Simulation summary

Within r2SCAN, a Ge dangling bond (backed by two Si and one Ge) near the interface of SiO2 on relaxed Si0.75Ge0.25(001) (0.9 Å into the Si0.75Ge0.25 from interface 1, total charge 0, reaction: Ge• + H2 → Ge-H + H) (remark: one path at one site in one model; the released atom ends up bonded, not free; an end point may not be fully relaxed; only H's modes are counted; the same calculation in HSE06 missed its lab check) is found to have a change in forward barrier height due to zero-point energy, for hydrogen of -0.095 eV, a ZPE correction to Ea,fwd with D in place of H of -0.067 eV, a zero-point energy correction to the reverse barrier for hydrogen of -0.109 eV, a ZPVE correction to the reverse reaction barrier with D of -0.077 eV, a zero-point energy of the products minus that of the reactants, with hydrogen of 0.014 eV and a zero-point energy correction to the reaction energy, with deuterium of 0.010 eV.